We ran WC on SnTaBa₂O₆ in P4/mmm (+3.6% biaxial strain parallel to (001)) and found that its density of states within about 0.2 eV of the Fermi level is 0.099 states/eV per atom.
When Pd2Ni2AuIn5 in Pm (-2% biaxial strain in the (001) plane) is calculated with DFT-PBE (remark: doubtful), the density of states within about 0.2 eV of the Fermi level is 0.412 states/eV per atom.